First-principles data

crystal  symmetry  case  functional  remark  result
MoAs$_{2}$  No. 12  +3.6% biaxial strain in the (001) plane  PBEsol+DMFT  -  maximum dynamically screened moment of a d shell in the paramagnetic state 0.131 μ_B; largest instantaneous d-shell magnetic moment 1.762 μ_B; quasiparticle mass renormalisation 1.095
CoSbS  No. 14  -  PBEsol+DMFT  -  maximum dynamically screened moment of a d shell in the paramagnetic state 0.045 μ_B; largest instantaneous d-shell magnetic moment 1.337 μ_B; quasiparticle mass renormalisation 1.217
MnCo$_{2}$Fe$_{8}$  No. 12  -  PBEsol+DMFT  -  maximum dynamically screened moment of a d shell in the paramagnetic state 1.885 μ_B; largest instantaneous d-shell magnetic moment 2.658 μ_B
FeNiPt$_{2}$  No. 2  -  PBEsol+DMFT  -  maximum dynamically screened moment of a d shell in the paramagnetic state 2.708 μ_B; largest instantaneous d-shell magnetic moment 2.903 μ_B
CuGeF$_{4}$  No. 15  on the lattice of MnGeF4  PBEsol+DMFT  -  maximum dynamically screened moment of a d shell in the paramagnetic state 0.977 μ_B; largest instantaneous d-shell magnetic moment 0.993 μ_B
Ti$_{3}$CoS$_{6}$  No. 148  -  PBEsol+DMFT  -  maximum dynamically screened moment of a d shell in the paramagnetic state 1.077 μ_B; largest instantaneous d-shell magnetic moment 1.569 μ_B; quasiparticle mass renormalisation 2.955
TiSi2-type RuAl$_{2}$  -  -1% biaxial strain in the (001) plane  PBEsol+DMFT  -  maximum dynamically screened moment of a d shell in the paramagnetic state 0.020 μ_B; largest instantaneous d-shell magnetic moment 1.399 μ_B
Mg$_{2}$VPN$_{4}$  No. 42  -  PBEsol+DMFT  -  maximum dynamically screened moment of a d shell in the paramagnetic state 1.899 μ_B; largest instantaneous d-shell magnetic moment 2.195 μ_B
Ca$_{2}$VCrF$_{10}$  No. 2  at 6 GPa  PBEsol+DMFT  -  maximum dynamically screened moment of a d shell in the paramagnetic state 2.928 μ_B; largest instantaneous d-shell magnetic moment 3.006 μ_B
PtMo$_{2}$Se$_{2}$Te$_{4}$  No. 187  -  PBEsol+DMFT  -  maximum dynamically screened moment of a d shell in the paramagnetic state 0.000 μ_B; largest instantaneous d-shell magnetic moment 1.789 μ_B; quasiparticle mass renormalisation 1.012
BiTiF6  R-3  +1.5% uniaxial strain along [0001], other dimensions held  PBEsol+DMFT  -  maximum dynamically screened moment of a d shell in the paramagnetic state 0.976 μ_B; largest instantaneous d-shell magnetic moment 1.203 μ_B
Mn3AuN  P-4m2  -  PBEsol+DMFT  -  maximum dynamically screened moment of a d shell in the paramagnetic state 3.593 μ_B; largest instantaneous d-shell magnetic moment 3.749 μ_B
CrPt$_{2}$Cd  No. 123  -1.2% uniaxial strain along [110]  PBEsol+DMFT  -  maximum dynamically screened moment of a d shell in the paramagnetic state 3.420 μ_B; largest instantaneous d-shell magnetic moment 3.680 μ_B
HfV$_{3}$CN$_{2}$  No. 44  on the lattice of HfNb3CN2  PBEsol+DMFT  -  maximum dynamically screened moment of a d shell in the paramagnetic state 0.775 μ_B; largest instantaneous d-shell magnetic moment 2.072 μ_B; quasiparticle mass renormalisation 1.799
FeNi$_{8}$Cu$_{2}$  No. 12  -  PBEsol+DMFT  -  maximum dynamically screened moment of a d shell in the paramagnetic state 2.475 μ_B; largest instantaneous d-shell magnetic moment 2.719 μ_B
Co$_{7}$Al  No. 225  -  PBEsol+DMFT  -  maximum dynamically screened moment of a d shell in the paramagnetic state 0.717 μ_B; largest instantaneous d-shell magnetic moment 1.641 μ_B; quasiparticle mass renormalisation 2.073
RhPd  No. 141  +2% uniaxial strain along [001]  PBEsol+DMFT  -  maximum dynamically screened moment of a d shell in the paramagnetic state 0.268 μ_B; largest instantaneous d-shell magnetic moment 1.318 μ_B; quasiparticle mass renormalisation 1.303
Co4Ni  Immm  -  PBEsol+DMFT  -  maximum dynamically screened moment of a d shell in the paramagnetic state 0.890 μ_B; largest instantaneous d-shell magnetic moment 1.647 μ_B; quasiparticle mass renormalisation 2.345
CrPd$_{2}$  No. 11  +1.2% biaxial strain in the (001) plane  PBEsol+DMFT  -  maximum dynamically screened moment of a d shell in the paramagnetic state 4.079 μ_B; largest instantaneous d-shell magnetic moment 4.209 μ_B
tistarite (Ti$_{2}$O$_{3}$)  -  -1.5% uniaxial strain along [1-100]  PBEsol+DMFT  -  maximum dynamically screened moment of a d shell in the paramagnetic state 0.170 μ_B; largest instantaneous d-shell magnetic moment 1.333 μ_B; quasiparticle mass renormalisation 1.374
CrNi$_{2}$Sn  No. 221  -  PBEsol+DMFT  not the ground state  maximum dynamically screened moment of a d shell in the paramagnetic state 3.386 μ_B; largest instantaneous d-shell magnetic moment 3.649 μ_B
C14 TaCo$_{2}$  -  +3% uniaxial strain along [11-20]  PBEsol+DMFT  -  maximum dynamically screened moment of a d shell in the paramagnetic state 0.317 μ_B; largest instantaneous d-shell magnetic moment 1.499 μ_B; quasiparticle mass renormalisation 1.384
Mg$_{2}$ZrTiO$_{6}$  No. 146  +2% biaxial strain in the (11-20) plane  PBEsol+DMFT  -  maximum dynamically screened moment of a d shell in the paramagnetic state 0.000 μ_B; largest instantaneous d-shell magnetic moment 1.158 μ_B
rutile VO$_{2}$  No. 136  +3.6% shear strain between [110] and [001]  PBEsol+DMFT  -  maximum dynamically screened moment of a d shell in the paramagnetic state 0.723 μ_B; largest instantaneous d-shell magnetic moment 1.604 μ_B; quasiparticle mass renormalisation 2.057
Sc$_{3}$VCo$_{4}$  No. 123  -  PBEsol+DMFT  -  maximum dynamically screened moment of a d shell in the paramagnetic state 0.393 μ_B; largest instantaneous d-shell magnetic moment 1.903 μ_B; quasiparticle mass renormalisation 1.554
MgMnCu$_{4}$Cd$_{2}$  No. 123  -  PBEsol+DMFT  -  maximum dynamically screened moment of a d shell in the paramagnetic state 3.523 μ_B; largest instantaneous d-shell magnetic moment 3.639 μ_B
Hf$_{2}$VS$_{2}$Se$_{4}$  No. 164  +1.6% uniaxial strain along [0001], other dimensions held  PBEsol+DMFT  -  maximum dynamically screened moment of a d shell in the paramagnetic state 0.997 μ_B; largest instantaneous d-shell magnetic moment 1.992 μ_B; quasiparticle mass renormalisation 1.972
tetragonal Nb$_{4}$N$_{3}$  -  -  PBEsol+DMFT  -  maximum dynamically screened moment of a d shell in the paramagnetic state 0.079 μ_B; largest instantaneous d-shell magnetic moment 1.631 μ_B; quasiparticle mass renormalisation 1.101
Mg2Cu3Si-type Mn$_{2}$Co$_{3}$Ge  -  -  PBEsol+DMFT  -  maximum dynamically screened moment of a d shell in the paramagnetic state 3.622 μ_B; largest instantaneous d-shell magnetic moment 3.765 μ_B
Ta$_{3}$V$_{3}$In$_{2}$  No. 107  -  PBEsol+DMFT  -  maximum dynamically screened moment of a d shell in the paramagnetic state 0.372 μ_B; largest instantaneous d-shell magnetic moment 1.983 μ_B; quasiparticle mass renormalisation 1.297
Hf4Fe3Pt  Pmmm  -  PBEsol+DMFT  -  maximum dynamically screened moment of a d shell in the paramagnetic state 0.595 μ_B; largest instantaneous d-shell magnetic moment 1.751 μ_B; quasiparticle mass renormalisation 1.679
NbW3C4  Fmm2  -  PBEsol+DMFT  -  maximum dynamically screened moment of a d shell in the paramagnetic state 0.043 μ_B; largest instantaneous d-shell magnetic moment 1.653 μ_B; quasiparticle mass renormalisation 1.014